Simulation summary

first transition state in the aqueous oxidation of the In-Sb bond of InCl2(H2O)-SbH2 (a cluster model of InSb) by H2O2, 3 further explicit waters, etchant at 1 mol/L, multistep oxidation; at this point: Sb-O forms, O-O breaks and 3 H transfers; ωB97M-V/SMD//B3LYP-D4 (remark: probably too high, as this functional overestimates saddles with a long O-O bond); Wiberg bond order between the central In and the leaving Sb: 0.90; q<sub>IAO</sub>(central In): 0.97 e; partial charge on the leaving antimony from intrinsic atomic orbital analysis: 0.35 e
the gas-phase dissociation AsH2(OSiMe3)⁺ → AsH2⁺ + OSiMe3; ωB97M-V//ωB97X-D3(BJ) (remark: not checked against measurements); ΔE<sub>diss</sub>(0 K): 3.91 eV
F replacing N at the 180° (10-10) DW in wurtzite-phase GaN, zigzag IDB* wall, defect charge q = +2, A<sub>wall</sub> = 99 Å² per defect, flat-wall switching path; r2SCAN+rVV10 (remark: not checked against measurements); ΔE‡ for motion of the undefected domain wall, same area of wall: 3.439 eV
diamond cubic silicon (space group Fd-3m), Pt<sub>Si</sub>, net charge: +1, unpaired electrons: 1, free-carrier scattering omitted; PBEsol (partly with r2SCAN force constants) + T-matrix and Boltzmann transport (remark: the same calculation in r2SCAN missed its lab check on dopants that give free carriers; leaves out scattering by the defect's spin or reorientation; rough, as its electronic state depends on the k-points); phonon thermal conductivity at 300 K and a defect density of 1 × 10¹⁷ cm⁻³: 128 W/m·K; lattice thermal conductivity (LTC) with 1 × 10^18 defects/cm^3 at T = 300 K: 114 W/m·K; phonon thermal conductivity at 300 K and a defect density of 1 × 10¹⁹ cm⁻³: 81.6 W/m·K; lattice thermal conductivity at 300 K for a defect concentration of 1 × 10²⁰ cm⁻³: 37.3 W/m·K
a-SiO<sub>2</sub> with a surface OH coverage of 4.1 per nm², MoCl5 adsorbed on a full inhibitor layer of 2,2,6,6-tetramethyl-3,5-heptanedione (enol) (bound by Hthd + OH* → C11H19O2* + H2O; 1.4 per nm²), less one molecule per cell,, surface cell area 1.45 nm²; transition-state theory on rev-vdW-DF2//r2SCAN+rVV10 (remark: not checked against measurements; one patch of a glass that a learned potential made; the slab has a lower form; with estimated vibrations); Arrhenius activation energy E<sub>a</sub>,des for desorption of the intact molecule, T = 400 °C: 1.03 eV; 250 °C rate constant for desorption as the intact molecule, as log10(k/s⁻¹): 7.6; 400 °C rate constant for desorption as the intact molecule, as log10(k/s⁻¹): 9.8; 550 °C rate constant for desorption as the intact molecule, as log10(k/s⁻¹): 11.2
bcc Mo(110) / L12 Al3Li(111) junction, bottom-to-top order, commensurate at 12:3 surface unit cells, ≤2.5% strain, close-packed directions aligned; r2SCAN + Landauer transport (remark: this method missed its lab check on sharp joins of pure metals; an idealized interface); RA: 1.40 fΩ m²; mean probability of electron backscattering into the lower Mo for incidence from that side: 63.6 %; R̄ (incident from the upper Al<sub>3</sub>Li): 53.9 %; G/A (Landauer): 0.4189 ×10¹⁵ S/m²
polar dissociation of an isolated AlCl(NH2)2 molecule to AlCl(NH2)⁺ and NH2⁻ by electron impact; CCSD(T)//ωB97X-D3(BJ) (remark: not checked against measurements); minimum energy thermochemically required for the reaction at 0 K: 11.17 eV
CHCCHC(ads) → CCHCC(ads) + H(ads) on IrAl(110) with mixed Al/Ir termination; optB88-vdW//rev-vdW-DF2 (remark: not checked against measurements); reaction energy for separately adsorbed reactants and products: 0.46 eV
β-Si3N4 (space group P63/m), interstitial N, in its lowest form at each charge; r2SCAN (remark: not checked against measurements); relaxation volume at charge -1, Fermi level at the top of the valence band: 7.5 Å^3; Ω<sub>rel</sub> for q = -1 with E<sub>F</sub> at the conduction-band minimum: 5.2 Å^3; linear strain dependence of the formation energy under in-plane biaxial tension on (001), defect charge -1, Fermi level pinned at the valence band edge: -174 meV/%; minimum ∂E<sub>form</sub>/∂ε over orientations, uniaxial tension along [100] with lateral relaxation, charge state -1, Fermi level at E<sub>v</sub>: -202 meV/%; maximum strain derivative of the defect formation energy over orientations, uniaxial tension along [100], charge state -1, Fermi level at the VBM: 59 meV/%
gas-phase oxidative addition RhCp + HI → RhHCpI; PW6B95-D3(BJ)//ωB97X-D3(BJ) (remark: the same calculation in ωB97M-V missed its lab check on transition metals' reaction enthalpies); ΔH of reaction at 298 K: -218.9 kJ mol⁻¹
cubic BAs (space group F-43m), O on As's site; r2SCAN with HSE06 band edges (remark: this method missed its lab check on levels); zero-phonon line for hole capture in charge state -1: 1.12 eV; Franck–Condon relaxation energy on hole trapping by the -1 charge state: 0.14 eV; mean phonon energy E<sub>ph</sub> for capture of a hole by the -1 charge state: 59 meV; lower-bound estimate of the Huang–Rhys parameter S for hole trapping in charge state -1: 2.4; crossing-point barrier for nonradiative multiphonon hole capture by the center in charge state -1: 1.67 eV; emission linewidth at 300 K for hole capture by the -1 charge state: 0.24 eV
BSG dielectric containing four boron atoms per 15 silicon atoms (represented by Si<sub>30</sub>B<sub>8</sub>O<sub>72</sub>), reaction B-O + H2O → B-OH + H-O of one molecule with one B-O bond, average of 3 typical bonds; r2SCAN+rVV10 (remark: this method missed its lab check on reaction energies; the glass is a bond-switching model); ΔE<sub>r</sub> with respect to the isolated gas molecule and the empty glass host (exothermic if < 0): -0.29 eV
reaction H<sub>2</sub>O* + Cl* → HCl* + OH* on the Rh(111) surface; harmonic transition-state theory on r2SCAN+rVV10//rev-vdW-DF2 (remark: the same calculation in rev-vdW-DF2 missed its lab check on barriers; only an estimate, as no saddle converged; the slab's lower magnetic state isn't used); base-10 logarithm of the per-site forward rate constant in s⁻¹ at 200 °C and unit coverages: -3.7; base-10 logarithm of the per-site forward rate constant in s⁻¹ at 300 °C and unit coverages: -0.9; base-10 logarithm of the per-site forward rate constant in s⁻¹ at 400 °C and unit coverages: 1.1; log10 k<sub>b</sub> (s⁻¹ per site, unit coverages) at 300 °C: 11.2
an α-In2Se3-type monolayer of In2S3, at -4% biaxial strain, in a form with sixfold metals and the middle anion centred (AbCaB), on the polar form's lattice; LDA (remark: not checked against measurements); energy relative to the polar phase: -154.25 meV per 5-atom cell
wurtzite GaN (space group P63mc), Mn on Ga's site, neutral, 4 unpaired electrons, 1e20 defects/cm³; r2SCAN + T-matrix and Boltzmann transport (remark: this method missed its lab check; leaves out scattering by the defect's spin or reorientation); avg. phonon-defect relaxation rate 1/τ<sub>def</sub> (f = 1 THz): 0.23 ns⁻¹; avg. phonon-defect relaxation rate 1/τ<sub>def</sub> (f = 1.5 THz): 1.2 ns⁻¹; avg. phonon-defect relaxation rate 1/τ<sub>def</sub> (f = 2 THz): 4.3 ns⁻¹; avg. phonon-defect relaxation rate 1/τ<sub>def</sub> (f = 3 THz): 27 ns⁻¹; avg. phonon-defect relaxation rate 1/τ<sub>def</sub> (f = 4 THz): 55 ns⁻¹; avg. phonon-defect relaxation rate 1/τ<sub>def</sub> (f = 6 THz): 26 ns⁻¹
Cu(100) with 25% of its top-layer atoms replaced by Zr; r2SCAN+rVV10 (remark: the added element's arrangement is assumed); d-band center of surface-layer Cu relative to the Fermi level: -2.87 eV; d-band center of surface-layer Zr relative to the Fermi level: 0.55 eV
B3 aluminum arsenide, Hf<sub>Al</sub>, defect charge of +1; r2SCAN + T-matrix (remark: not checked against measurements; the defect's scattering is probably a little low; a weak resonance can come from the cell's size); phonon frequency at the scattering resonance: 1.8 THz
gas-phase reaction SiCl(CH3)3 + Si(O)(OSiH3)2 → Si(CH3)3(OSiCl(OSiH3)2), second reactant: a molecular model of a silanone, which is an Si=O; surface modeled: silica; PBE0-D3(BJ)//ωB97X-D3(BJ) (remark: not checked against measurements); ΔH of reaction at 298 K: -306.0 kJ mol⁻¹
short-circuited TaN(111)/Hf<sub>0.5</sub>Zr<sub>0.5</sub>O<sub>2</sub>(001)/TaN(111) capacitor with a polar Pca2_1 film and Ta-terminated electrodes, d = 8 cation planes, ordered cation sublattice, B1-phase TaN strained to be commensurate with the film, one domain, abrupt junctions, P referred to the cubic fluorite parent phase; PBEsol with a finer k-mesh on r2SCAN+rVV10 geometries (remark: the same calculation in r2SCAN+rVV10 missed its lab check; an electrode reconstructed; includes any change in the interface's bonding); Φ<sub>n</sub>(P away from electrode) − Φ<sub>n</sub>(P toward electrode): -0.58 eV
a free-standing (011) film of 6 cation layers cut from monoclinic (P21/c) ZrO2, bare; r2SCAN+rVV10 (remark: the same calculation in HSE06 missed its lab check; the k-mesh can miss a band edge); ionization energy from the bulk VBM averaged over both surfaces: 6.28 eV
Ni3Sn (space group Pmmn), averaged over orientations, single crystal with fully diffuse surfaces, with the a axis shorter than b; RPBE + a Boltzmann size-effect model (remark: not checked against measurements; its bulk resistivity comes from a calculation that missed its lab check); resistivity at 295 K for a film thickness of 5 nm: 19.5 uOhm cm; resistivity at 295 K for a film thickness of 10 nm: 14.4 uOhm cm; resistivity at 295 K for a film thickness of 20 nm: 11.7 uOhm cm; resistivity at 295 K for a film thickness of 50 nm: 10.1 uOhm cm
tetragonal (P42/nmc) HfO2 with Y on 6.25% of the cation sites and Ta on 6.25% of the cation sites, stress-free, one quasi-random Hf28Y2Ta2O64 cell; PBEsol (remark: not checked against measurements; the tetragonal cell is distorted, and is tetragonal only on average); calculated energy band gap (counting any defect levels): 3.86 eV
bare Mo(110), reaction [CH3S]* + MoO2Cl2 → Cl* + [CH3S]MoO2Cl at a full inhibitor layer of methanethiol (bound by MeSH → CH3S* + ½ H2; 7.8 per nm²), 1.54 nm² cell; r2SCAN+rVV10 (remark: an unconfirmed saddle); q<sub>B</sub>(reacting S, TS) from Bader charge analysis: -0.40 e; q<sub>B</sub>(reacting Cl, TS) from Bader charge analysis: -0.65 e
gas-phase dissociative electron attachment e⁻ + BH(OMe)2 → BH(OMe)⁻ + OCH3; ωB97M-V//ωB97X-D3(BJ) (remark: not checked against measurements); minimum energy thermochemically required for the reaction at 0 K: 5.67 eV